Simulation summary

rhombohedral W$_{2}$TaVC$_{4}$ in R-3m, rhombohedral
functional: r2SCAN meta-GGA
volume: 10.2 Å³/atom

orthorhombic Ti$_{3}$Ta$_{2}$NbFe$_{3}$Ru$_{3}$ in Cmm2, orthorhombic
functional: optB86b-vdW
density of states within about 0.4 eV of the Fermi level: 0.733 states/eV per atom
spin polarisation near the Fermi level: 39.65 %
largest spin moment on one atom: 1.071 μB

cubic LiNi$_{7}$ in Fm-3m, cubic
functional: GGA-PBEsol
net moment: 0.47 μB/atom

FePt2Zn in P4/mmm
functional: GGA-PBEsol
volume: 13.7 Å³/atom

tetragonal ordered SrScIn$_{0.75}$Ga$_{0.25}$ in I4mm, tetragonal
functional: GGA-PBEsol
bulk modulus: 37 GPa

orthorhombic ScHfIr$_{2}$ in Cmmm, orthorhombic
functional: GGA-PBEsol
lowest optical phonon at the zone centre (negative if imaginary): 45.35 cm⁻¹
electron-phonon coupling constant λ: 0.345
electrons' mean free path at 300 K: 13.26 nm

orthorhombic BiSbO$_{3}$ in Pna2$_{1}$, orthorhombic
functional: r2SCAN meta-GGA
volume: 17.7 Å³/atom

ZnTiO3 in P-1, +2% biaxial strain in the (001) plane, other dimensions held
functional: r2SCAN meta-GGA
lowest optical phonon at the zone centre (negative if imaginary): 58.21 cm⁻¹
mean electronic relative permittivity: 3.708
long-wavelength refractive index (mean over directions): 1.926

Mg4InGaSb2N8 in Pm
functional: HSE06 hybrid DFT
calculated band gap: 2.42 eV

VO2 in P63/mmc
functional: HSE06+D3(BJ)
net moment: 0.33 μB/atom

ZrNi2Cu3 in P6/mmm
functional: PET-OMat-S (machine-learned potential)
shear modulus (Hill average): 62.31 GPa
Young's modulus (Hill average): 164.0 GPa
elastic constant C11: 239.5 GPa
elastic constant C12: 114.1 GPa
elastic constant C13: 97.12 GPa
elastic constant C33: 243.1 GPa

WCu5 in C2/m
functional: EAM (force field)
remark: without LO-TO splitting
top optical phonon: 255 cm-1